Computed values

(10$\bar{1}$3)-oriented HfTa$_2$B$_6$ surface (No. 191)
functional: r²SCAN
surface energy σ: 2.02 J/m^2

LaPS$_3$ (No. 33)
functional: r²SCAN
average volume per atom: 23.4 Å³/atom

R-phase BiFeO$_3$
functional: the RPA on the spins' coupling (on r²SCAN+U's orbitals)
E$_{AFM}$ − E$_{FM}$ (RPA): -190 meV per magnetic atom
J$_{RPA}$ for the M–X–M superexchange path: -31.7 meV

(111)-oriented Cr23C6-type Fe$_{23}$B$_6$ surface (No. 225)
functional: r²SCAN
surface energy σ: 2.40 J/m^2

Fe$_{21}$Al$_2$B$_6$ (No. 225)
functional: r²SCAN
average volume per atom: 10.5 Å³/atom

V3N2 (Pmn21), (001) surface
functional: r²SCAN
surface energy σ: 2.53 J/m^2

ScInTe$_3$ (No. 156)
functional: HSE
calculated bandgap: 1.14 eV

Th2NiC2 (I4/mmm), (110) surface, no spin
functional: r²SCAN
work function φ: 2.93 eV

Ni3Ir2 (R-3m)
functional: r²SCAN
max. atomic moment: 0.95 μB
magnetic polarization J: 0.67 T
abs((N_↑ − N_↓)/(N_↑ + N_↓)) at E$_F$: 36 %
energy by which FM order is favored over the best competing order: 16 meV per magnetic atom

(10$\bar{1}$4)-oriented ScRh$_3$Al$_2$ surface (No. 164)
functional: r²SCAN
work function φ: 4.38 eV

GdFeAl$_4$ (No. 51)
functional: r²SCAN
average volume per atom: 17.3 Å³/atom

V$_3$C (No. 182)
functional: r²SCAN
E$_f$: -0.32 eV/atom